Calculated properties

crystal & method & energy per atom referenced to the R3m structure [meV per atom] \\
\hline
beta-SiC & PW91 & -0.79 \\